Computed values

Within r²SCAN, cleavage on the (311) plane of Al (Fm-3m) (remark: this method missed its lab check; leaves out plastic flow and lattice trapping) is found to have an ideal brittle (Griffith) fracture toughness under mode I loading of 0.53 MPa m^0.5.